Simulation summary

AuAs3O8 (space group C2/m)
functional: GGA-PBEsol
remark: doubtful
⟨ε∞⟩: 4.703
mean long-wavelength refractive index: 2.169

yttrium silver selenide YAgSe2 (space group P-421m)
functional: GGA-PBEsol
remark: doubtful
⟨ε∞⟩: 9.599
mean long-wavelength refractive index: 3.098

CaCd2P2 (space group P-3m1), +1% biaxial strain in the (0001) plane
functional: GGA-PBEsol
remark: doubtful
⟨ε∞⟩: 12.38
mean long-wavelength refractive index: 3.519

SrSn2Te3 (space group Immm)
functional: EV93
remark: doubtful
⟨ε∞⟩: 20.09
mean long-wavelength refractive index: 4.482

B4P3As (space group I-42m), uniaxial strain ε = -1% along [001]
functional: EV93
⟨ε∞⟩: 9.252
mean long-wavelength refractive index: 3.042

lithium gold aluminum selenide LiAuAl2Se4 (space group I-42m)
functional: GGA-PBEsol
remark: doubtful
⟨ε∞⟩: 6.975
mean long-wavelength refractive index: 2.641

CdSbTe2Cl (space group C2/m)
functional: GGA-PBEsol
remark: doubtful
⟨ε∞⟩: 13.77
mean long-wavelength refractive index: 3.710

Al2BAs3 (space group Imm2), +0.75% shear, axes [001] and [100]
functional: GGA-PBEsol
remark: doubtful
⟨ε∞⟩: 10.84
mean long-wavelength refractive index: 3.292

potassium gold phosphide KAu2P (space group I-42d)
functional: GGA-PBEsol
remark: doubtful
⟨ε∞⟩: 15.24
mean long-wavelength refractive index: 3.903

C4H6N2Te2Ge (space group Pmmn)
functional: r²SCAN
⟨ε∞⟩: 3.083
mean long-wavelength refractive index: 1.756

Al4B2N4AsP (space group Cm)
functional: GGA-PBEsol
remark: doubtful
⟨ε∞⟩: 7.201
mean long-wavelength refractive index: 2.683

Sr2LuNbO6 (space group C2/m)
functional: HLE16
⟨ε∞⟩: 4.082
mean long-wavelength refractive index: 2.021

Cd2Zn2S3Se (space group P3m1)
functional: GGA-PBEsol
remark: doubtful
⟨ε∞⟩: 6.552
mean long-wavelength refractive index: 2.560

wurtzite cadmium(II) sulfide (space group P63mc), +2% (10-10) biaxial strain, out-of-plane dimension fixed
functional: GGA-PBEsol
remark: doubtful
⟨ε∞⟩: 6.395
mean long-wavelength refractive index: 2.529
experimental value: unstrained CdS (P63mc): refractive index 2.32; unstrained CdS (wurtzite, P63mc): electronic permittivity 5.2 (averaged)

anti-CdCl2-type Cs2O (space group R-3m)
functional: DFT-LDA
⟨ε∞⟩: 4.764
mean long-wavelength refractive index: 2.183
lowest zone-centre optic mode frequency (negative when imaginary): 54.48 cm-1

lead zinc oxide PbZn2O3 (space group Immm)
functional: HLE16
⟨ε∞⟩: 5.124
mean long-wavelength refractive index: 2.264

Rb2CaMgAs2 (space group P-4m2)
functional: GGA-PBEsol
remark: doubtful
⟨ε∞⟩: 6.610
mean long-wavelength refractive index: 2.571

zinc metasilicate (space group Ibam), uniaxial strain ε = +1% along [001]
functional: GGA-PBEsol
⟨ε∞⟩: 2.736
mean long-wavelength refractive index: 1.654
lowest zone-centre optic mode frequency (negative when imaginary): 10.46 cm-1
experimental value: unstrained ZnSiO3 (amorphous): refractive index 1.65 (at 589 nm)

HgPbS2 (space group P-4m2)
functional: GGA-PBEsol
remark: doubtful
⟨ε∞⟩: 8.587
mean long-wavelength refractive index: 2.930

TlInSe2 (space group I4/mcm), on the lattice of TlInTe2
functional: GGA-PBEsol
remark: doubtful
⟨ε∞⟩: 8.726
mean long-wavelength refractive index: 2.954

ordered CsCd0.5Zn0.5F3 (space group Fm-3m)
functional: HLE16
⟨ε∞⟩: 2.163
mean long-wavelength refractive index: 1.470
linear birefringence (e-ray index minus o-ray index): 0.000

mercury beryllium sulfide HgBeS2 (space group R3m)
functional: GGA-PBEsol
remark: doubtful
⟨ε∞⟩: 7.840
mean long-wavelength refractive index: 2.800

MgZnSSe (space group Pm), +0.8% biaxial strain in the (001) plane
functional: N12
⟨ε∞⟩: 5.132
mean long-wavelength refractive index: 2.265

strontium lead telluride SrPb2Te3 (space group P-3m1)
functional: GGA-PBEsol
remark: doubtful
⟨ε∞⟩: 13.84
mean long-wavelength refractive index: 3.720

Li3N (space group P6/mmm), +2.4% biaxial strain in the (0001) plane
functional: DFT-LDA
⟨ε∞⟩: 5.760
mean long-wavelength refractive index: 2.400
experimental value: unstrained Li3N (P6/mmm): refractive index 2.12 (at 589 nm)

KSbF6 (space group Fm-3m), +0.5% uniaxial strain along [001]
functional: GGA-PBEsol
⟨ε∞⟩: 1.660
mean long-wavelength refractive index: 1.289
linear birefringence (e-ray index minus o-ray index): -0.001

barium cadmium tin oxide BaCdSn2O6 (space group R32)
functional: GGA-PBEsol
remark: doubtful
⟨ε∞⟩: 5.362
mean long-wavelength refractive index: 2.316

rock-salt CsF (space group Fm-3m)
functional: GGA-PBEsol
⟨ε∞⟩: 2.425
mean long-wavelength refractive index: 1.557
linear birefringence (e-ray index minus o-ray index): 0.000
experimental value: electronic permittivity 2.2, refractive index 1.48 (at 390 nm)

ordered Mg2SI1.5Br0.5 (space group Cm)
functional: EV93
⟨ε∞⟩: 4.282
mean long-wavelength refractive index: 2.069

H4PbPCl3 (space group R3)
functional: GGA-PBEsol
remark: doubtful
⟨ε∞⟩: 4.359
mean long-wavelength refractive index: 2.088

NaBa2O6Br (space group Fm-3m)
functional: GGA-PBEsol
remark: doubtful
⟨ε∞⟩: 4.060
mean long-wavelength refractive index: 2.015

cadmium metagermanate (space group R-3c)
functional: GGA-PBEsol
remark: doubtful
⟨ε∞⟩: 5.209
mean long-wavelength refractive index: 2.282